Calculated properties

Formula	System	Functional	Nb-N distance (bond that the reaction breaks) [Å]	Nb-N Mayer bond order (bond that the reaction breaks)	Al-H distance (bond that the reaction breaks) [Å]	Al-H Mayer bond order (bond that the reaction breaks)	Nb-H distance (bond that the reaction forms) [Å]	Nb-H Mayer bond order (bond that the reaction forms)
intermediate of the gas-phase ligand exchange Nb((CH3)3CN)(N(CH3)2)3 + AlH(CH3)2 → NbH((CH3)3CN)(N(CH3)2)2 + Al(N(CH3)2)(CH3)2	on the singlet surface, new bonds made with the old ones still present	ωB97X-D3(BJ)	2.19	0.53	1.66	0.58	2.18	0.29